Calculated properties

Task: estimate the r²SCAN + a Boltzmann size-effect model result for NiSi [Pmmn] ((111)-oriented top face, current lying in the (111) plane and normal to [1-10], single-crystalline, specularity p = 0, a axis shorter than b) (remark: not checked against measurements; its bulk resistivity comes from a calculation that missed its lab check).
Answer: ρ(295 K) of a square wire, w = h = 5 nm 28.8 micro-ohm cm, ρ(295 K) of a square wire, w = h = 10 nm 18.3 micro-ohm cm and ρ(295 K) of a square wire, w = h = 20 nm 12.9 micro-ohm cm

Task: estimate the RPBE + a Boltzmann size-effect model result for L21 Ni2TaAl ((001) single crystal, transport along [110], fully diffuse surface scattering (p = 0)) (remark: not checked against measurements; its bulk resistivity comes from a calculation that missed its lab check; the lattice has imaginary phonons at 295 K in one or more functionals).
Answer: ρ(295 K) of a square wire, w = h = 5 nm 87.7 micro-ohm cm, ρ(295 K) of a square wire, w = h = 10 nm 74.0 micro-ohm cm and ρ(295 K) of a square wire, w = h = 20 nm 67.7 micro-ohm cm

Q: What does r²SCAN with spin–orbit coupling + a Boltzmann size-effect model give for CaAg2Ge2 [I4/mmm] (orientation-averaged, single crystal, diffuse surface scattering (p = 0)) (remark: not checked against measurements; its bulk resistivity comes from a calculation that missed its lab check)?
A: The ρ(295 K) of a square wire, w = h = 5 nm is 44.6 micro-ohm cm, the ρ(295 K) of a square wire, w = h = 10 nm is 28.2 micro-ohm cm, the ρ(295 K) of a square wire, w = h = 20 nm is 19.9 micro-ohm cm and the ρ(295 K) of a square wire, w = h = 50 nm is 14.9 micro-ohm cm.

Q: What does r²SCAN + a Boltzmann size-effect model give for bcc V ((001)-oriented single crystal, current in the (001) plane at 90° to [100], completely diffuse boundary scattering at the surfaces) (remark: not checked against measurements; the mean free path is too short for Boltzmann transport to be reliable)?
A: The ρ(295 K) of a square wire, w = h = 5 nm is 37.1 micro-ohm cm, the ρ(295 K) of a square wire, w = h = 10 nm is 33.1 micro-ohm cm and the ρ(295 K) of a square wire, w = h = 20 nm is 31.2 micro-ohm cm.

Task: estimate the r²SCAN + a Boltzmann size-effect model result for AuCu3-type LuGa3 ((111) single crystal, transport along [10-1], fully diffuse surface scattering (p = 0)) (remark: not checked against measurements; its bulk resistivity comes from a calculation that missed its lab check).
Answer: ρ(295 K) of a square wire, w = h = 5 nm 28.6 micro-ohm cm, ρ(295 K) of a square wire, w = h = 10 nm 20.7 micro-ohm cm and ρ(295 K) of a square wire, w = h = 20 nm 16.5 micro-ohm cm

Q: What does r²SCAN with spin–orbit coupling + a Boltzmann size-effect model give for Al8Mo3 [C2/m] (orientation-averaged, single crystal, diffuse surface scattering (p = 0)) (remark: not checked against measurements; its bulk resistivity comes from a calculation that missed its lab check; it has a gap in HSE06, so may be no metal)?
A: The ρ(295 K) of a square wire, w = h = 5 nm is 1390 micro-ohm cm, the ρ(295 K) of a square wire, w = h = 10 nm is 857 micro-ohm cm, the ρ(295 K) of a square wire, w = h = 20 nm is 568 micro-ohm cm and the ρ(295 K) of a square wire, w = h = 50 nm is 374 micro-ohm cm.

Task: estimate the r²SCAN + a Boltzmann size-effect model result for Zr2Si [I4/mcm] ((111)-oriented single crystal, current in the (111) plane at 90° to [10-1], completely diffuse boundary scattering at the surfaces) (remark: not checked against measurements; its bulk resistivity comes from a calculation that missed its lab check).
Answer: ρ(295 K) of a square wire, w = h = 5 nm 84.7 micro-ohm cm, ρ(295 K) of a square wire, w = h = 10 nm 55.9 micro-ohm cm and ρ(295 K) of a square wire, w = h = 20 nm 41.4 micro-ohm cm

Q: What does r²SCAN + a Boltzmann size-effect model give for CsCl-type RuSi [Pm-3m] ((001) single crystal, transport along [100], fully diffuse surface scattering (p = 0)) (remark: not checked against measurements; its bulk resistivity comes from a calculation that missed its lab check)?
A: The ρ(295 K) of a square wire, w = h = 5 nm is 35.8 micro-ohm cm, the ρ(295 K) of a square wire, w = h = 10 nm is 20.2 micro-ohm cm and the ρ(295 K) of a square wire, w = h = 20 nm is 12.3 micro-ohm cm.

Task: estimate the PBEsol + a Boltzmann size-effect model result for NbAu2 [P6/mmm] ((11-20) top surface, current in that plane and perpendicular to [0001], single crystal with fully diffuse surfaces) (remark: not checked against measurements; its bulk resistivity comes from a calculation that missed its lab check; the phonons aren't converged; the lattice has imaginary phonons at 295 K in one or more functionals).
Answer: ρ(295 K) of a square wire, w = h = 5 nm 79.3 micro-ohm cm, ρ(295 K) of a square wire, w = h = 10 nm 51.7 micro-ohm cm and ρ(295 K) of a square wire, w = h = 20 nm 37.5 micro-ohm cm

Task: estimate the PBEsol + a Boltzmann size-effect model result for Pt7Cu [Fm-3m] (orientation-averaged, single crystal, diffuse surface scattering (p = 0)) (remark: not checked against measurements; its bulk resistivity comes from a calculation that missed its lab check).
Answer: ρ(295 K) of a square wire, w = h = 5 nm 18.2 micro-ohm cm, ρ(295 K) of a square wire, w = h = 10 nm 13.1 micro-ohm cm, ρ(295 K) of a square wire, w = h = 20 nm 10.5 micro-ohm cm and ρ(295 K) of a square wire, w = h = 50 nm 8.95 micro-ohm cm

Q: What does r²SCAN + a Boltzmann size-effect model give for Hf2PbC MAX phase ((11-20) single crystal, transport along [1-100], fully diffuse surface scattering (p = 0)) (remark: not checked against measurements; its bulk resistivity comes from a calculation that missed its lab check)?
A: The ρ(295 K) of a square wire, w = h = 5 nm is 26.0 micro-ohm cm, the ρ(295 K) of a square wire, w = h = 10 nm is 19.3 micro-ohm cm and the ρ(295 K) of a square wire, w = h = 20 nm is 15.8 micro-ohm cm.

Q: What does PBEsol + a Boltzmann size-effect model give for L12 NbRh3 (orientation-averaged, single crystal, diffuse surface scattering (p = 0)) (remark: not checked against measurements; its bulk resistivity comes from a calculation that missed its lab check)?
A: The ρ(295 K) of a square wire, w = h = 5 nm is 26.4 micro-ohm cm, the ρ(295 K) of a square wire, w = h = 10 nm is 17.3 micro-ohm cm, the ρ(295 K) of a square wire, w = h = 20 nm is 12.6 micro-ohm cm and the ρ(295 K) of a square wire, w = h = 50 nm is 9.79 micro-ohm cm.